DFT results

crystal  symmetry  case  functional  remark  result
cubic Al₃Sc  Pm3̄m  -  PBEsol on rescaled r2SCAN geometries  not checked against measurements  bulk ballistic conductance per area at 300 K (along [001]) 0.584 ×10¹⁵ S/m²
V_O+2H complex in a-InZnO (In:Zn = 1:5)  -  mean over sites  HISS + transition-state theory with r2SCAN prefactors  a learned potential made the glass; not checked against measurements; in r2SCAN it would probably ionise first at some sites  log10 of the lowest-barrier hop's rate per second (charge 0, H moves among the metals, at 100 °C) -0.5; log10 of the lowest-barrier hop's rate per second (charge 0, H moves among the metals, at 250 °C) 3.6; log10 of the lowest-barrier hop's rate per second (charge 0, H moves among the metals, at 400 °C) 5.8
isolated neutral Fe–Au atom pair  -  lowest electronic state found, classical scattering by the repulsive part of the potential, by centre-of-mass energy  scalar-relativistic PBE0  not checked against measurements  momentum-transfer cross section (at 100 eV) 4.39 Å²; momentum-transfer cross section (at 300 eV) 2.79 Å²; momentum-transfer cross section (at 1000 eV) 1.60 Å²; momentum-transfer cross section (at 3000 eV) 0.892 Å²
conversion of adsorbed CHCH(O)CHC and adsorbed oxygen into adsorbed CCHCH(C)O and adsorbed OH on Ir(111)  -  -  RPBE//rev-vdW-DF2  not checked against measurements  reaction energy (each species adsorbed separately) 0.24 eV
triclinic HfZrO₄  P1̄  S substituting for O (SO), an ordered alloy, on the 2i site with 1 Hf + 2 Zr + 1 O neighbours at a mean 2.20 Å  r2SCAN  -  Bader charge of the S atom (defect charge +6) 2.58 e; Bader charge of the S atom (defect charge +4) 0.90 e; Bader charge of the S atom (defect charge +2) -0.13 e; Bader charge of the S atom (defect charge 0) -1.14 e
O vacancy near the amorphous HfO₂/amorphous InGaZn₄O₇ interface  -  0.6 Å into the amorphous InGaZn4O7 from interface 1, total charge 0, reaction: the O vacancy + H2 → 2 H on its cations  RPBE  one path at one site in one model; the H2 is bound to the site; the products have a lower arrangement; not checked against measurements  energy of the final state relative to the neutral site alone and H2 in the gas 0.53 eV
ionizing collision of an electron with a free SnH₂(NH₂)₂ molecule producing SnH(NH₂)₂ + H⁺ + 2e  -  -  ωB97M-V//ωB97X-D3(BJ)  not checked against measurements  thermochemical threshold energy at 0 K 16.50 eV
the Σ5 (430)/(100)[001] asymmetric tilt grain boundary in CsCl-type NiAl  -  -  RPBE  not checked against measurements  grain boundary energy 1.107 J/m²
near-interfacial V_O in model 2 of an amorphous SiO₂/InGaZnO₄ bilayer, both layers amorphous  -  1.8 Å into the amorphous SiO2 from interface 1, total charge 0, reaction: Si-Si + a free H atom → Si• + H-Si, or a bridge of H  LC-ωPBE  one path at one site in one model; may include a change elsewhere in the stack; not checked against measurements  energy of the initial state relative to the neutral site alone and a free H atom 0.18 eV; energy of the transition state relative to the neutral site alone and a free H atom 0.25 eV; energy of the final state relative to the neutral site alone and a free H atom -2.40 eV
the reaction Ti(HN(CH3)2)(N(CH3)2)2Cp(NH)* → Ti(N(CH3)2)2Cp(NH)* + HN(CH3)2* on N/Ti-terminated TiN(100)  -  -  r2SCAN+rVV10//rev-vdW-DF2  the same calculation in rev-vdW-DF2 missed its lab check; the barrier may be far too high, as the path may not begin at the reactant's lowest pose  activation barrier from the adsorbed reactant 1.51 eV
bare Ru(0001) facet  -  reaction SiH3* → SiH2* + H* (further dissociation; following SiH4 → SiH3* + H*; the grafted Si is bonded to three Ru of the surface), 1.01 nm² cell  r2SCAN+rVV10  other bonds change too  Si-H distance at the transition state (a bond that the reaction breaks) 2.30 Å; lower bound on the transition state's imaginary frequency 345 cm-1
low-density amorphous structure of InGaZnO₄ at 4.75 grams per cubic centimetre  -  O atom (bonded to 1 In and 3 Zn; 3.38 Å from the defect) at interstitial H (charge +1; as a hydroxyl; nearest metals In at 2.6 Å, In at 2.7 Å, Zn at 3.0 Å, Zn at 3.6 Å and Zn at 3.8 Å)  HSE06 on r2SCAN geometries  such values missed their lab check; a learned potential made the glass  quadrupole coupling C_Q of ¹⁷O -3.41 MHz
gas-phase NH₂⁺ formation via e⁻ + SeBr(NH₂) → SeBr + NH₂⁺ + 2e⁻  -  -  CCSD(T)//ωB97X-D3(BJ)  not checked against measurements  thermochemical threshold energy at 0 K 13.64 eV
polar orthorhombic (Pca21) ZrO₂ with Mg on 3.12% of the cation sites and compensating vacancies on 1.56% of the O sites  -  stress-free, one quasi-random Zr31MgO63 cell, uniform polarization reversal with the polar and spacer layers swapping roles  PBEsol  not checked against measurements  switching barrier 40.4 meV per formula unit; energy of the reversed state relative to the start, with the dopants left in place 19.6 meV per formula unit; spontaneous polarization (half the charge switched along c) 50.3 μC/cm²
α-AlF3(01-12) at its fivefold site  -  reaction Al(CH3)2* + F* + Al(CH3)3(g) → Al(CH3)3* + AlF(CH3)2(g) at a top Al atom (originally bonded to 5 F), 1.92 nm² cell  ωB97M-V//r2SCAN+rVV10  not checked against measurements; a state may be metastable; includes a rearrangement of the surface  reaction energy of the ligand's uptake 0.90 eV
hydroxylated (101) surface of α-cristobalite SiO₂, 4.9 OH nm⁻², all single silanols  -  reaction O-Zr(C5H5)(NMe2)2* + O3 → O-Zr(NMe2)2(C5H5O3)* (oxidant's insertion; following O-H* + ZrCp(NMe2)3 → O-Zr(C5H5)(NMe2)2* + HNMe2; the grafted Zr is bonded to one O of the surface), 1.63 nm² cell  rev-vdW-DF2//r2SCAN+rVV10  not checked against measurements; an electron probably moves on adsorption; the surface has already gained unpaired spins  adsorption energy before reaction (negative if bound) -0.70 eV